Computed values

When gaseous SnF(OH)2 (name: fluorodihydroxotin) is calculated with binary-encounter-Bethe (BEB) theory on Hartree-Fock orbitals with an ωB97M-V threshold (remark: not checked against measurements), the electron-impact ionization rate coefficient (Maxwellian electrons, kT = 2 eV) is 9.7e-17 m³/s, the electron-impact ionization rate coefficient (Maxwellian electrons, kT = 3 eV) is 8.7e-16 m³/s, the electron-impact ionization rate coefficient (Maxwellian electrons, kT = 5 eV) is 6.6e-15 m³/s and the electron-impact ionization rate coefficient (Maxwellian electrons, kT = 10 eV) is 4.1e-14 m³/s. When one Ti atom on free-standing graphene with a six-atom hole (one ring) whose 6 rim atoms each carry one F is calculated with HSE06+rVV10 on r2SCAN+rVV10 geometries (remark: the same calculation in r2SCAN+rVV10 missed its lab check), the energy relative to the free atom (at the transition state for passing through) is -0.98 eV and the energy relative to an adatom on the pristine sheet (at the transition state for passing through) is 0.36 eV. We ran rev-vdW-DF2//r2SCAN+rVV10 on butanethiol adsorbed on amorphous MoO3 with 4.1 OH per nm² (a model of molybdenum's native oxide) (1.46 nm² cell) (remark: not checked against measurements; one patch of a glass that a learned potential made) and found that its molecular adsorption energy (negative if bound) is -0.82 eV. When an isolated pair of neutral Ti and Nb atoms (lowest electronic state found, spin-unrestricted) is calculated with scalar-relativistic r2SCAN, the net number of unpaired spins (0.25 Å apart) is 3, the net number of unpaired spins (0.3 Å apart) is 3, the net number of unpaired spins (0.35 Å apart) is 5, the net number of unpaired spins (0.4 Å apart) is 5, the net number of unpaired spins (0.45 Å apart) is 1 and the net number of unpaired spins (0.5 Å apart) is 1. When the reaction O-H* + WF6 → O-WF5* + HF (first ligand exchange) on hydroxylated monoclinic HfO2(-111), with 2.3 terminal OH and 2.3 bridging OH per nm² (1.31 nm² cell) is calculated with rev-vdW-DF2//r2SCAN+rVV10 (remark: not checked against measurements; other bonds change too), the adsorption energy before reaction (negative if bound) is -2.05 eV, the reaction energy (from the separated reactants to the separated products) is -1.65 eV and the reaction energy (from the separated reactants to the adsorbed products, before desorption) is -1.58 eV. We ran RPBE ΔSCF on r2SCAN+rVV10 geometries on an N atom (in C6H18N3Si; bonded to 2 C and Si) of reacted SiH(NMe2)3 (split into C6H18N3Si (on Rh) and H (on Rh)) on bare (111)-oriented rhodium surface (adsorbed at an areal density of 1.01/nm²) (remark: its lab check passed, but had no case like this; other products may be lower; the hole is probably overscreened in this small cell) and found that its core-level N 1s binding energy (from the Fermi level, calibrated to one measured line) is 398.37 eV. When a Ga atom (bonded to 5 O; 2.79 Å from the defect) at interstitial H (charge -1; as H on metal; nearest metals In at 1.8 Å, In at 1.9 Å, Ga at 2.8 Å, Ga at 3.2 Å and In at 3.5 Å) in amorphous InGaO_x (In/Ga = 3/1) is calculated with r2SCAN (remark: such values missed their lab check; a learned potential made the glass; usually not the lowest form at this charge), the quadrupole coupling C_Q of ⁷¹Ga is -27.8 MHz and the field-gradient asymmetry η is 0.40. We ran ωB97M-V//ωB97X-D3(BJ) on the gas-phase dissociative electron attachment e⁻ + C5Me5 → C9H12 (SMILES CC1=C(C)C(C)=C(C)[C]1) + CH3⁻ (parent molecule: pentamethylcyclopentadienyl radical) (remark: not checked against measurements) and found that its thermochemical threshold energy at 0 K is 4.49 eV. We ran r2SCAN ΔSCF on r2SCAN+rVV10 geometries on a Sb atom (bonded to 3 Cu of the surface) of reacted SbCl3 (split into Sb (on Cu) and 3 × Cl (on Cu)) on bare Cu(111) (coverage 1.14 per nm²) (remark: its lab check passed, but had no case like this; its calibration, in a metal, may not carry over; other products may be lower) and found that its core-level Sb 3d5/2 binding energy (from the Fermi level, calibrated to one measured line) is 526.94 eV. We ran r2SCAN on an O atom (bonded to 3 In and 1 Ga; to 2 In and 1 Ga without the defect; 2.59 Å from the defect) at interstitial H (charge -1; as H on metal; nearest metals Zn at 1.8 Å, In at 2.0 Å, Zn at 2.1 Å, Ga at 3.1 Å and Ga at 3.4 Å) in amorphous InGaZnO4 (cooled at 3 K/ps) (remark: not checked against measurements; a learned potential made the glass; usually not the lowest form at this charge; includes a lasting rearrangement of the glass; without the cell's charged background, about 0.2 eV higher per unit of positive charge; with the core hole its sign may differ) and found that its initial-state O 1s binding-energy shift (relative to its element's mean in the defect-free film) is 0.09 eV and its initial-state O 1s binding-energy shift (relative to the same atom without the defect) is 0.04 eV. We ran PBEsol on CaHfO3 perovskite (P21/m phase, (001) film, biaxial strain of -1%) (remark: not checked against measurements) and found that its strain energy relative to the stress-free cell is 13.3 meV per formula unit and its mean in-plane stress (positive if tensile) is -3.5 GPa. We ran r2SCAN on r2SCAN+rVV10 geometries on an O atom (bonded to H and C, and to Ga of the surface) of intact adsorbed EtOH on bare, unpassivated (110) GaAs (adsorbed at an areal density of 0.74/nm²) and found that its Bader charge of O (ground state) is -1.21 e, its Bader charge of O (with the core hole, counting its charge) is -0.77 e and its adsorbate's gain of Bader electrons with the core hole (which overstates the charge transfer) is 0.27.